DFT results

formula, space group, system, theory, remark, magnetic moment per atom [μ_B/atom]
orthorhombic Co5RuGe2Si, Amm2, -, r²SCAN+rVV10, -, 0.77
monoclinic MnGeO3, C2/c, -, LDA, not the ground state, 1.00
tetragonal Ir-Co compound Ir2Co3 (110), I4/mmm, 7.5 Å film, r2SCAN, -, 1.45
tetragonal Cs2MoOBr5, I4mm, -, PBEsol, -, 0.11